Calculated properties

1. reaction Pt(acac)2(g) + 3/4 (CH3)3CNH2(g) → Pt(s) + 7/4 Hacac(g) + 3/4 CH3C(CH2)NH2(g) + 3/4 C2H4(g) + 1/2 CO(g), Hacac: acetylacetone (enol), acac: acetylacetonate: ωB97M-V with measured sublimation enthalpies (remark: this method missed its lab check) heat of reaction at 298 K (ΔH) -0.07 eV
2. reaction NiCp(NO)(g) + 2 SiH3CH3(g) → NiSi2(s) + 1/3 CpH(g) + 2/3 C2H2(g) + HCN(g) + CO(g) + 10/3 H2(g) + 2 CH3(g): CCSD(T) with measured sublimation enthalpies and rev-vdW-DF2's formation energy of the solid heat of reaction at 298 K (ΔH) 3.27 eV
3. the reaction Mo(C6H6)2(g) + 8/3 SiH3Cl(g) → MoSi2(s) + 2 C6H6(g) + 2/3 SiCl4(g) + 4 H2(g): ωB97M(2) with measured sublimation enthalpies and rev-vdW-DF2's formation energy of the solid (remark: the same calculation in ωB97M-V missed its lab check) heat of reaction at 298 K (ΔH) -3.18 eV
4. reaction Co(iPr-amd)2(g) + 2/3 Si3H8(g) → CoSi2(s) + 2 HiPr-amd(g) + 5/3 H2(g), HiPr-amd: N,N'-diisopropylacetamidine, iPr-amd: N,N'-diisopropylacetamidinate: ωB97M-V with measured sublimation enthalpies and rev-vdW-DF2's formation energy of the solid (remark: this method missed its lab check) heat of reaction at 298 K (ΔH) -3.17 eV
5. reaction Rh(CH2CHCH2)3(g) + 9/4 chd(g) → Rh(s) + 15/4 C6H6(g) + 21/4 H2(g), chd: 1,3-cyclohexadiene: ωB97M-V with measured sublimation enthalpies (remark: this method missed its lab check) heat of reaction at 298 K (ΔH) -2.26 eV
6. the reaction WBr5(g) + 5 SiH(CH3)3(g) → W(s) + 5 SiBr(CH3)3(g) + 5/2 H2(g): ωB97M(2) with measured sublimation enthalpies (remark: the same calculation in ωB97M-V missed its lab check) heat of reaction at 298 K (ΔH) -4.45 eV
7. reaction Ru(hfac)2(CO)2(g) + CH3CH(CH3)OH(g) → Ru(s) + 2 Hhfac(g) + CH3C(CH3)O(g) + 2 CO(g), Hhfac: hexafluoroacetylacetone (enol), hfac: hexafluoroacetylacetonate: ωB97M(2) with measured sublimation enthalpies (remark: the same calculation in ωB97M-V missed its lab check) heat of reaction at 298 K (ΔH) 2.26 eV
8. reaction CoCp2(g) + CH3OH(g) → Co(s) + 2 CpH(g) + HCHO(g): ωB97M-V with measured sublimation enthalpies (remark: this method missed its lab check) heat of reaction at 298 K (ΔH) 0.21 eV
9. reaction 2 Ni(CH2CHCH2)Cp(g) + 2 SiH3Cl(g) → Ni2Si(s) + 2 CpH(g) + 2 CH3CHCH2(g) + SiCl2(g) + H2(g): CCSD(T) with measured sublimation enthalpies and rev-vdW-DF2's formation energy of the solid heat of reaction at 298 K (ΔH) -1.42 eV
10. reaction Ni(acac)2(g) + 3 N2H4(g) → Ni(s) + 6 HCN(g) + 4 CO(g) + 10 H2(g), acac: acetylacetonate: ωB97M-V with measured sublimation enthalpies (remark: this method missed its lab check) heat of reaction at 298 K (ΔH) 9.20 eV
11. reaction Ir(EtCp)(chd)(g) + 39/2 O3(g) → Ir(s) + C6H6(g) + 7 CO2(g) + 39/2 O2(g) + 11/2 H2O(g), chd: 1,3-cyclohexadiene: ωB97M-V with measured sublimation enthalpies (remark: this method missed its lab check) heat of reaction at 298 K (ΔH) -79.51 eV
12. reaction 7/3 Al(CH3CH(CH2)CH3)3(g) + 1/3 [CuI]3(g) → CuAl2(s) + 1/3 AlI3(g) + 7 CH3C(CH2)CH3(g) + 7/2 H2(g): CCSD(T) with measured sublimation enthalpies and rev-vdW-DF2's formation energy of the solid heat of reaction at 298 K (ΔH) 3.45 eV
13. reaction Ti(CH3)Cl3(g) + 33/8 SiH2I2(g) → TiSi2(s) + 1/4 SiI3CH3(g) + 15/8 SiI4(g) + 9/4 H2(g) + 3/4 CH4(g) + 3 HCl(g): CCSD(T) with measured sublimation enthalpies and rev-vdW-DF2's formation energy of the solid heat of reaction at 298 K (ΔH) 0.37 eV
14. the reaction Mo(PhEt)2(g) → Mo(s) + PhEt(g) + cyclo[C(CHCH2)CHCHCHCHCH](g) + H2(g), PhEt: ethylbenzene: ωB97M(2) with measured sublimation enthalpies (remark: the same calculation in ωB97M-V missed its lab check) heat of reaction at 298 K (ΔH) 0.24 eV
15. reaction Cu(P(CH3)3)(acac)(g) + 1/2 [Al(N(CH3)2)3]2(g) → Cu(s) + Al(N(CH3)2)2(acac)(g) + P(CH3)3(g) + CH3NCH2(g) + 1/2 H2(g), acac: acetylacetonate: ωB97M-V with measured sublimation enthalpies (remark: this method missed its lab check) heat of reaction at 298 K (ΔH) 0.20 eV
16. the reaction 4 Ti(CH3)Cl3(g) → Ti(s) + 3 TiCl4(g) + 4 CH3(g): ωB97M-V with measured sublimation enthalpies (remark: this method missed its lab check) heat of reaction at 298 K (ΔH) 6.68 eV